At the ωB97X-D3(BJ) level, gaseous borazine⁺ (doublet, cation of: borazine) shows a ZPE correction of 2.480 eV.

At the transition-state theory on HSE06-D3(BJ)//r2SCAN+rVV10 level, tricarbonyl(trimethylenemethane)ruthenium adsorbed on a full inhibitor layer of butyltrihydroxysilane (bound by Si(nBu)(OH)3 + NH2* → SiC4H11O3* + NH3; 3.4 per nm²) on a-Si₃N₄ slab terminated by NH₂ (4.3 nm⁻²) and NH (4.3 nm⁻²) (1.16 nm² cell, gas at 10 Pa) (remark: not checked against measurements; one patch of a glass that a learned potential made; the slab has a lower form; with estimated vibrations) shows a common logarithm of the fraction of sites occupied by the intact molecule at equilibrium at 250 °C, disregarding reactions of -9.3.